| Formula | Symmetry | Case | Functional | Remark | Result |
|---|---|---|---|---|---|
| a-InZnO (In:Zn = 2:1) | - | In atom (bonded to 5 O; 2.97 Å from the defect) at two interstitial H from a split H2 (charge 0; as one H on metal and a hydroxyl; the metals nearest to either H are Zn at 1.6 Å, Zn at 1.7 Å, In at 2.6 Å, Zn at 2.6 Å and In at 2.6 Å) | HSE06 on r2SCAN geometries | such values missed their lab check, which had only other elements; a learned potential made the glass | quadrupole coupling C_Q of ¹¹⁵In -234 MHz |
| zinc blende silicon carbide | - | Ag_Si center, net spin 3 μB at charge 0 and 2 μB at charge -1 | r²SCAN | the spin is unsure; such values missed their lab check | emission width at 0 K (hole capture at charge -1) 0.31 eV |
| gas-phase reaction Zr(NiPr2)(OMe)3 → ZrH(OMe)3 + iPrN=CMe2 | - | - | transition-state theory on CCSD(T)//PBE0-D3(BJ) | not checked against measurements; the saddle lies below the separated products | log10 of the high-pressure rate constant in s⁻¹ (300 °C) -2.0; log10 of the high-pressure rate constant in s⁻¹ (400 °C) 0.3 |
| one F atom interacting with a free-standing 1H-WS2 monolayer containing one V_S on its top face | - | - | transition-state theory on HSE06-D3(BJ) on r2SCAN+rVV10 geometries | not checked against measurements; bonds of the sheet break open; the atom probably desorbs more easily than it passes; rough, by a factor of ten or more; no tunnelling | log10 of the rate of crossing the barrier through the sheet in s⁻¹ (from where it lands from above, 25 °C) -95.9; log10 of the rate of crossing the barrier through the sheet in s⁻¹ (from where it lands from above, 400 °C) -35.4 |
| transition state of the gas-phase oxidative addition Ru(cymene) + HBr → RuH(cymene)Br | - | singlet path; cymene: p-cymene | ωB97X-D3(BJ) | spin-contaminated | Br-H distance (breaking bond) 1.44 Å; Br-H Mayer bond order (breaking bond) 0.91; Ru-Br distance (forming bond) 2.60 Å; Ru-Br Mayer bond order (forming bond) 0.40; Ru-H distance (forming bond) 2.62 Å; Ru-H Mayer bond order (forming bond) 0.05 |
| a-InGaO (In:Ga = 1:5) | - | O atom (bonded to 1 In and 2 Ga; 2.80 Å from the defect) at interstitial H (charge +1; as a hydroxyl; nearest metals Ga at 2.3 Å, Ga at 2.5 Å, Ga at 2.6 Å, Ga at 2.7 Å and Ga at 2.9 Å) | HSE06 on r2SCAN geometries | such values missed their lab check; a learned potential made the glass | quadrupole coupling C_Q of ¹⁷O 4.73 MHz |
| HZO | #7 | La_Zr-Y_Zr associate, polar orthorhombic phase, Hf and Zr in alternate (001) planes, charge -1, spin 1/2, about C1 symmetry, nucleus: Hf with 7 O at 2.03 to 2.29 Å, 4.04 Å from the atom with the most spin | HSE | this charge is never the stable one; the isotropic part lacks core polarization | isotropic ¹⁷⁷Hf hyperfine coupling a 18.4 MHz; axial ¹⁷⁷Hf hyperfine coupling b (A∥ = a + 2b) 4.72 MHz |
| gas-phase dissociative electron attachment e⁻ + SeMe(NiPr2) → SeMe⁻ + NiPr2 | - | - | CCSD(T)//ωB97X-D3(BJ) | not checked against measurements | thermochemical threshold energy at 0 K 0.29 eV |
| reaction Ru(cod)(CO)3* → Ru(cod)(CO)2* + CO* on Ru(0001) precovered with 7.5 NH per nm² | - | 1.59 nm² cell, cod: 1,5-cyclooctadiene | rev-vdW-DF2 | this method missed its lab check on clean surfaces' barriers; it may split as it lands; the layer has a lower arrangement that the search missed | activation barrier from the adsorbed reactant 0.09 eV |
| reactant complex of the gas-phase ligand exchange AlH(CH3CH(CH3)O)(CH3) + BH3 → AlH2(CH3CH(CH3)O) + BH2CH3 | - | singlet | PBE0-D3(BJ)//ωB97X-D3(BJ) | not checked against measurements | enthalpy at 298 K relative to the separated reactants -180.4 kJ/mol |
| atomic nitrogen on the bare Nb(110) surface | - | coverage 0.81 per nm² | RPBE | the same calculation in r2SCAN+rVV10 missed its lab check | adsorption energy (negative if bound) -7.26 eV; adsorption energy (against half a free N2 molecule) -2.20 eV |
| gas-phase dissociation Co(vtms)(CO)(NO) → Co(vtms)(CO) + NO | - | vtms: vinyltrimethylsilane | B2GP-PLYP-D3(BJ)//ωB97X-D3(BJ) | not checked against measurements; spin-contaminated; an electronic state is unsure | bond dissociation energy at 0 K 2.02 eV |
| reactant complex of the gas-phase abstraction Al(CH3CH(CH3)O)(CH3)2 + NH2 → Al(CH3CH(CH2)O)(CH3)2 + NH3 | - | doublet | ωB97X-D3(BJ) | - | C-H distance (bond that the reaction breaks) 1.10 Å; C-H Mayer bond order (bond that the reaction breaks) 0.96; N-H distance (bond that the reaction forms) 3.09 Å; N-H Mayer bond order (bond that the reaction forms) 0.00 |
| (101) surface of α-cristobalite SiO2 with 4.9 Q³ silanols per nm² | - | reaction O-H* + Si(OEt)4 + MeNH2 → O-Si(OEt)3* + EtOH + MeNH2 (first ligand exchange), 1.63 nm² cell | rev-vdW-DF2//r2SCAN+rVV10 | not checked against measurements | co-adsorption energy of both molecules before reaction (negative if bound) -2.02 eV; reaction energy (from the separated reactants to the separated products) -0.68 eV; reaction energy (from the separated reactants to the separated products, at the best site found) -1.00 eV; reaction energy (from the separated reactants to the adsorbed products, before desorption) -2.33 eV; desorption energy of both gaseous products 1.65 eV |
| amorphous In-Ga-Zn oxide (In:Ga:Zn = 10:1:1) | - | O atom (bonded to 1 In and 3 Zn; 3.29 Å from the defect) at an O vacancy holding one H (charge -1; as H on metal; the missing O was bonded to 3 In and 1 Zn; nearest metals In at 2.1 Å, In at 2.1 Å, Zn at 2.2 Å, In at 2.6 Å and Zn at 3.7 Å) | r²SCAN | such values missed their lab check; a learned potential made the glass; it may ionize in a larger cell; metals trap two of the electrons, and in HSE06 such forms are almost never as stable as charge +1; the sign means little, as η is near 1 | quadrupole coupling C_Q of ¹⁷O -1.80 MHz; field-gradient asymmetry η 0.94 |
| the gas-phase silylation Nb(N(CH3)2)5 + Si2H6 → Nb(N(CH3)2)4(SiH3) + SiH3N(CH3)2 | - | - | PBE0-D3(BJ)//ωB97X-D3(BJ) | not checked against measurements | reaction enthalpy at 298 K 2.7 kJ/mol |
| pristine Ta-terminated θ-TaN (0001) surface | - | ordered monolayer of the amine C10H6F17N (R-NH2 → RNH2*, R = 1H,1H,2H,2H-perfluorodecyl), 3.36 molecules per nm², 1 per cell | BEEF-vdW on rev-vdW-DF2 geometries | not checked against measurements | work function of the uncoated surface 5.26 eV |
| MgO(111) bearing 13.1 bridging OH per nm² | - | band of the rock of CH3 bonded to N (mixed with the antisymmetric N-C stretch of CH3 bonded to N; the 3rd highest in wavenumber of 3 such; 6 modes per cell) at the reacting site after the step O-H* + Hf(NMe2)4 → O-Hf(NMe2)3* + HNMe2, 0.9 nm² cell | r2SCAN+rVV10 | such values missed their lab check in r2SCAN+rVV10; the product may have lower forms | harmonic wavenumber (intensity-weighted mean) 1078 cm-1; harmonic wavenumber with D in place of H 830 cm-1 |
| bare anatase TiO2(001) | - | recoil ejection of O from the surface, kick along the outward normal to the O atom, which has 2 O-Ti bonds to the surface and lies 0.01 Å below the highest atom, 1.28 nm² cell at 0 K, one trajectory after a recoil of 10.17 eV | r2SCAN molecular dynamics | - | rise of the O (at 4.93 fs) 0.54 Å; rise of the O (at 10.32 fs) 1.07 Å; rise of the O (at 15.59 fs) 1.51 Å; rise of the O (at 23.34 fs) 2.02 Å; rise of the O (at 32.7 fs) 2.53 Å; rise of the O (at 43.88 fs) 3.02 Å |
| 2H-WSe2 (P63/mmc) with Fe on 4.17% of the W sites (6.7×10²⁰ cm⁻³) | - | bulk layered crystal, periodic array of neutral dopants, at the undoped r2SCAN+rVV10 lattice, second-lowest competing form, site symmetry -6m2 | r2SCAN+rVV10 | not checked against measurements | energy relative to the preferred form with site symmetry -6m2 0.140 eV; mean nearest-neighbor distance of Fe 2.431 Å; displacement of Fe from the lattice site 0.00 Å; magnetic moment per dopant 2 μB |
| gaseous AuCl3 | - | name: gold trichloride | binary-encounter-Bethe (BEB) theory on G0W0 levels//ωB97X-D3(BJ) | not checked against measurements | peak total electron-impact ionization cross section 15.7 Å²; electron energy at the peak of the ionization cross section 73 eV |
| gas-phase NH3 activation by RuH2(PF3)3 through oxidative addition to yield RuH3(NH2)(PF3)3 | - | - | r2SCAN-D4 on a saddle from the learned potential OrbMol-v2 | not checked against measurements; DFT didn't confirm this saddle | transition-state electronic energy relative to the separated reactants (triplet path) 268.6 kJ/mol |
| bare TiN(100) | - | S atom (bonded to Ti of the surface) of adsorbed atomic S, coverage 0.86 per nm² | r2SCAN ΔSCF on r2SCAN+rVV10 geometries | not checked against measurements; a bond of the surface opens | core-level S 2p3/2 binding-energy shift (relative to S bonded to 2 H in gaseous H2S, after adding the adsorbate-free surface's work function) -7.58 eV; initial-state part of the S 2p3/2 shift (relative to S bonded to 2 H in gaseous H2S, after adding the adsorbate-free surface's work function) -3.31 eV; final-state (screening) part of the S 2p3/2 shift (relative to S bonded to 2 H in gaseous H2S, after adding the adsorbate-free surface's work function) -4.27 eV |
| bare β-Ga2O3 (010) surface | - | N atom (in C6H18HfN3; bonded to 2 C and Hf, and to Ga of the surface; one of 2 alike) of the adsorbed product of the step Hf(NMe2)4 → Hf(NMe2)3* + NMe2*, coverage 0.73 per nm² | r2SCAN+rVV10 | the surface is metastable, as it has a lower form; the product may have lower forms | bond length N-C 1.48 Å; bond length N-Hf 2.27 Å; bond length N-Ga (to the surface) 1.96 Å; height above the adsorbate-free surface's top heavy atom 1.7 Å |
| theta-alumina | - | N_O-V_Al associate, charge 0, spin 1, on the Al site with 4 O at a mean 1.77 Å and the O site with 3 Al at a mean 1.83 Å, about Cs symmetry, nucleus: O with 3 Al at 1.76 to 1.89 Å, 2.35 Å from the atom with the most spin, mean of 2 alike | r2SCAN on HSE06 geometries | in a test radical the isotropic part was over 25% off the all-electron value | isotropic ¹⁷O hyperfine coupling a -13.7 MHz; axial ¹⁷O hyperfine coupling b (A∥ = a + 2b) -5.13 MHz |
| trinickel silicide | #221 | La_Si center | PBEsol on r2SCAN geometries | not checked against measurements | solution energy (against bulk La and bulk Si) 3.41 eV |
| P-4m2 phase of GaAlAs2 in which silicon substitutes for 6.25% of the arsenic atoms (1.4×10²¹ dopants per cm³) | - | ordered alloy, periodic array of neutral dopants, at the undoped r2SCAN lattice, no spin-orbit coupling | r²SCAN | not checked against measurements | dopant scattering potential for holes (rms matrix element times cell volume, between states 0.78 Å⁻¹ apart and 0.23 eV from the band edge) 100 eV Å³ |
| BP:Sn (F-43m, N_Sn = 6.7×10²⁰ cm⁻³, 1.56% of B sites) | - | periodic array of neutral dopants, at the undoped r2SCAN lattice, no spin-orbit coupling | LAK on r2SCAN geometries | not checked against measurements | Fermi level above the conduction band edge (undoped host with as many electrons in jellium) 0.188 eV |
| CoH(PF3)4(ads) → Co(PF3)4(ads) + H(ads) on Si-terminated CoSi2(111) at an H precoverage of 8.1 nm⁻² | - | 1.49 nm² cell | harmonic transition-state theory on rev-vdW-DF2 | this method missed its lab check on clean surfaces' barriers; the layer has a lower arrangement that the search missed; may be too fast, as any rise to the separated fragments isn't counted | log10 of the forward rate constant in s⁻¹ (200 °C) 10.6; log10 of the forward rate constant in s⁻¹ (300 °C) 11.1; log10 of the forward rate constant in s⁻¹ (400 °C) 11.4; log10 of the reaction probability per collision from the gas (300 °C, if the layer doesn't block it) -0.6 |
| hafnium silicate | #141 | P_Si-V_O associate, charge -3, atom: P with 1 O at 1.71 Å and 2 Hf at 2.42 to 2.56 Å, part of the defect | r²SCAN | - | Bader charge of P (ground state) -0.04 e |
| Ga vacancy with added H near the interface of amorphous SiO2 on β-Ga2O3(-201) | - | 2.5 Å into the β-Ga2O3 from interface 1 | HSE | one site in one model; not checked against measurements | binding energy (positive if bound) relative to interstitial H 5.2 Å into the β-Ga2O3 (Fermi level at the CBM of β-Ga2O3) 1.95 eV |
| reaction MoO(acac)2* → Mo(acac)2* + O* on Mo(111) | - | acac: acetylacetonate | harmonic transition-state theory on optB88-vdW//rev-vdW-DF2 | the same calculation in rev-vdW-DF2 missed its lab check on barriers | log10 of the forward rate constant in s⁻¹ (200 °C) 5.6; log10 of the forward rate constant in s⁻¹ (300 °C) 6.8; log10 of the forward rate constant in s⁻¹ (400 °C) 7.7; log10 of the backward rate constant in s⁻¹ (300 °C, per site at unit coverages) 6.7 |